Calculated properties

Calculations on the (10-10) surface of kotulskite (palladium monotelluride) [P63/mmc, No. 194] (14.4 Å thick film) with PBEsol yield a work function Φ of 4.81 eV.